Calculated properties

Task: estimate the HSE06 hybrid DFT result for monoclinic BaEuZn4Si3Ge (space group Cm, No. 8) (superlattice period 2 + 2).
Answer: ΔEf -0.36 eV atom⁻¹

Q: What does r2SCAN meta-GGA give for monoclinic HfZrSiGeSe8 (space group P2, No. 3) (superlattice period 2 + 2)?
A: The ΔEf is -0.75 eV atom⁻¹.

Q: What does WC give for tetragonal lead tin selenide (Pb5SnSe6) (space group P4/mmm, No. 123) (remark: doubtful: it includes the strain energy of another functional's geometry)?
A: The ΔEf is -0.51 eV atom⁻¹.

Q: What does RPA@r2SCAN give for BaSrAu2As2 (space group P-3m1) (1 + 1 superlattice)?
A: The ΔEf is -1.01 eV atom⁻¹.

Q: What does r2SCAN-L give for monoclinic Y10BC (space group P2/m, No. 10) (superlattice period 1 + 1) (remark: doubtful: it includes the strain energy of another functional's geometry)?
A: The ΔEf is -0.08 eV atom⁻¹.

Q: What does PET-MAD-S 1.6+D3(BJ) (machine-learned potential) give for SrMgPF (space group P4/nmm)?
A: The ΔEf is -2.34 eV atom⁻¹.

Q: What does r2SCAN meta-GGA give for Au2MnRhS4 (space group P2/c) (2 + 2 superlattice) (remark: doubtful: it includes the strain energy of another functional's geometry)?
A: The ΔEf is -0.43 eV atom⁻¹.

Task: estimate the GGA-PBEsol result for triclinic Ca2LaScCu2Se6 (space group P-1, No. 2) (superlattice period 2 + 2).
Answer: ΔEf -1.46 eV atom⁻¹

Task: estimate the RPA@r2SCAN result for cubic HfAuIn intermetallic (space group F-43m, No. 216).
Answer: ΔEf -0.40 eV atom⁻¹

Task: estimate the HSE06+D3(BJ) result for tetragonal tantalum niobium sulfide (TaNbS) (space group P4mm, No. 99) (superlattice period 1 + 1).
Answer: ΔEf -0.86 eV atom⁻¹

Q: What does GGA-PBEsol give for tetragonal Y3ZrRh4 intermetallic (space group P4/mmm, No. 123)?
A: The ΔEf is -0.81 eV atom⁻¹.

Task: estimate the r2SCAN meta-GGA result for cubic W6SnPb intermetallic (space group Pm-3, No. 200) (superlattice period 1 + 1).
Answer: ΔEf 0.62 eV atom⁻¹

Q: What does HSE06 hybrid DFT give for triclinic Li3AgH4Se2S2 (space group P1, No. 1) (superlattice period 1 + 1)?
A: The ΔEf is -0.63 eV atom⁻¹.

Q: What does GGA-PBEsol give for tetragonal HfGaSn2 intermetallic (space group I4/mmm, No. 139)?
A: The ΔEf is -0.17 eV atom⁻¹.

Q: What does GGA-PBEsol give for tetragonal tantalum monoarsenide (space group I41md, No. 109)?
A: The ΔEf is -0.59 eV atom⁻¹.

Q: What does RPA@r2SCAN give for tetragonal CdZr3 intermetallic (space group I4/mmm, No. 139)?
A: The ΔEf is -0.07 eV atom⁻¹.